Simulation summary

formula  symmetry  theory  remark  energy of mixing from Rb4HCl3 and Rb4HI3 in the Cmmm structure [meV/atom]
Rb4HI2Cl  Cmmm, no. 65  r²SCAN  doubtful: the cell and its end members may not have kept one structure  42.26